DFT results

monoclinic Mg2Ta2O7 (magnesium tantalum oxide) (C2/m) by HSEsol -> calculated direct band gap 5.739 eV, hole eff. mass (directional harmonic avg.) 1.493 m0
cubic CaPdF6 (calcium palladium fluoride) (Fm-3m) by DFT (PBEsol) -> frequency of the lowest Γ-point optical mode (negative values denote imaginary frequencies) -51.05 1/cm, orientationally averaged electronic relative permittivity εr,∞ 2.360, mean long-wavelength refractive index 1.536, Δn (ne − no) 0.000
Si3C2Sn (Cm) by optPBE-vdW -> cell volume per atom 16.3 Å³ per atom
tetragonal intermetallic LaSc2Ga3 (P4/mmm) by DFT-LDA -> DOS within ~0.4 eV of EF 0.609 states/eV per atom
Zn3PdCu4 (Im-3m) by PET-OMat-S (machine-learned potential) -> ΔHf -0.14 eV/atom
orthorhombic CaMg2CdO4 (calcium magnesium cadmium oxide) (Cmmm), -3% biaxial strain in the (001) plane by r2SCAN meta-GGA -> calculated direct band gap 3.766 eV
monoclinic Cs2K3NaH4Cl2 (C2) by r2SCAN meta-GGA (remark: doubtful) -> hole eff. mass (directional harmonic avg.) 2.360 m0
rhombohedral Mg3CdGe8 (magnesium cadmium germanide) (R-3m) by HSE06 hybrid DFT -> ΔHf 0.05 eV/atom
tetragonal intermetallic WIr2Ga (P4/mmm), on the lattice of TaIr2Ga by DFT (PBEsol) -> DOS within ~0.2 eV of EF 0.321 states/eV per atom, average Fermi velocity 6.805 10⁵ m/s, intraband plasma frequency ωp (isotropic average) 5.623 eV, intraband plasma frequency ωp (E ∥ ab) 5.558 eV, bare c-axis plasma frequency ωp,c 5.749 eV, orientation-averaged ρλ product 13.11 10⁻¹⁶ Ω m²
TiMo3S4Te4 (P3m1) by OFR2 -> DOS within ~0.4 eV of EF 0.347 states/eV per atom
cristobalite-type AlPO4 (I-4) by HSE06 hybrid DFT -> calculated band gap Eg 7.53 eV [expt.: AlPO4 (phase not stated): optical gap 8.1 eV]
CoTeO (P4/nmm) by OFR2 -> cell volume per atom 17.3 Å³ per atom